First-principles data

r2SCAN meta-GGA run on P_Si at the a-Co0.50Si0.50/Si contact (plane 4, site 1, 4 Si neighbours, sample 1) finished: volume increase due to the dopant = -1.84 Å3, residual energy following removal of the dopant impurity = 0.00038 eV, unsigned residual change in volume following dopant removal = 0.13 Å3
r2SCAN (cutoff ev: 450, free layers: 4, k points: 16, layers: 8) run on O/Re(0001) (ε = -0.4%) finished: O chemisorption energy at 1/4 ML = -3.83 eV, work function change at 1/4 ML = 0.08 eV